LiNa3NiO6Te in C2, No. 5
functional: r2SCAN+U shifted to the HSE06 gap
static index of refraction (electronic only): 1.77
ε_inf: 3.15
n at 589 nm: 1.80
zero-frequency electronic birefringence Δn(0): 0.042
birefringence value (Δn) at λ = 589 nm: 0.046
Abbe no.: 38